DFT results

Mg2In6Bi (C2/m)
functional: r²SCAN
minimum magnesium–indium bond distance d_min: 3.17 Å
minimum In–In interatomic distance: 3.20 Å
minimum magnesium–bismuth bond distance d_min: 3.25 Å

BaSr(CN2)I2 (Cm, #8)
functional: r²SCAN+rVV10
minimum carbon–nitrogen bond distance d_min: 1.23 Å
minimum strontium–nitrogen bond distance d_min: 2.67 Å
minimum barium–nitrogen bond distance d_min: 2.77 Å
minimum strontium–iodine bond distance d_min: 3.33 Å
minimum barium–iodine bond distance d_min: 3.39 Å

Cs2PS5 (P-1)
functional: r²SCAN+rVV10
minimum phosphorus–sulfur bond distance d_min: 2.00 Å
minimum S–S interatomic distance: 2.01 Å
minimum cesium–sulfur bond distance d_min: 3.48 Å

AgAu6Sn (Amm2)
functional: r²SCAN
minimum silver–gold bond distance d_min: 2.87 Å
minimum Au–Au interatomic distance: 2.89 Å
minimum gold–tin bond distance d_min: 2.91 Å

Mg2ZnAl3 (Cm, #8)
functional: r²SCAN
minimum zinc–aluminum bond distance d_min: 2.49 Å
minimum magnesium–zinc bond distance d_min: 2.71 Å
minimum magnesium–aluminum bond distance d_min: 2.75 Å

K2CuHCl6 (P21/c, #14)
functional: r²SCAN+rVV10
minimum hydrogen–chlorine bond distance d_min: 1.57 Å
minimum copper–chlorine bond distance d_min: 2.15 Å
minimum potassium–chlorine bond distance d_min: 3.17 Å

Fe3Ir (Pmmn, #59)
functional: r²SCAN
minimum Fe–Fe interatomic distance: 2.46 Å
minimum iron–iridium bond distance d_min: 2.54 Å

Cs2VI2Br4 (I4/mmm, #139)
functional: r²SCAN+U+rVV10
minimum vanadium–bromine bond distance d_min: 2.48 Å
minimum vanadium–iodine bond distance d_min: 2.76 Å
minimum cesium–bromine bond distance d_min: 3.84 Å

Mg2Ag3In (P-3m1, #164)
functional: r²SCAN
minimum magnesium–silver bond distance d_min: 2.84 Å
minimum silver–indium bond distance d_min: 2.88 Å

La2MgAg3Ga4 (P-4m2, #115)
functional: r²SCAN
minimum silver–gallium bond distance d_min: 2.54 Å
minimum magnesium–gallium bond distance d_min: 2.71 Å
minimum lanthanum–gallium bond distance d_min: 3.36 Å

In2Ga6Sn (P-3m1, #164)
functional: r²SCAN
minimum Ga–Ga interatomic distance: 2.69 Å
minimum gallium–tin bond distance d_min: 2.86 Å
minimum indium–gallium bond distance d_min: 3.30 Å

Sc3MgPd4 (R-3m, #166)
functional: r²SCAN
minimum scandium–palladium bond distance d_min: 2.77 Å
minimum magnesium–palladium bond distance d_min: 2.85 Å